Calculated properties

formula & space group & method & remark & calculated direct–fundamental bandgap difference (TASK) [eV] \\
\hline
YSc$_{4}$N$_{5}$ & R$\bar{3}$m, No. 166 & TASK & - & 0.87 \\
HfZr2N4 & I-42d & TASK & - & 0.00 \\
ordered Ba$_{0.5}$Ca$_{0.5}$O & R$\bar{3}$m, No. 166 & TASK & - & 0.06 \\
ScAlGeO$_{5}$ & Pbam, No. 55 & TASK & - & 0.00 \\
delafossite AgScO2 & R-3m & TASK & - & 0.94 \\
Ba3O2(O2) & P4/nmm & TASK & - & 0.32 \\
ordered Hf$_{0.75}$Zr$_{0.25}$O$_{2}$ & I$\bar{4}$2m, No. 121 & TASK & - & 0.02 \\
MgZnAlO$_{2}$(BO$_{3}$) & Pmc2$_{1}$, No. 26 & TASK & - & 0.16 \\
Zn$_{2}$AlPN$_{4}$ & I$\bar{4}$, No. 82 & TASK & - & 0.52 \\
Si$_{5}$B$_{11}$C$_{5}$P$_{11}$ & Pmm2, No. 25 & TASK & - & 0.12 \\
hafnon (hafnium orthosilicate) & - & TASK & - & 0.33 \\
barium platinate & P6$_{3}$/mmc, No. 194 & TASK & - & 0.00 \\
Dy$_{3}$(SeO$_{3}$)$_{4}$F & P6$_{3}$mc, No. 186 & TASK & 4f levels left out & 0.01 \\
pyrochlore Y2Ge2O7 & Fd-3m & TASK & - & 0.17 \\
CuAl$_{2}$TaN$_{4}$ & P$\bar{3}$m1, No. 164 & TASK & - & 0.16 \\
LuAP & Pnma, No. 62 & TASK & - & 0.10 \\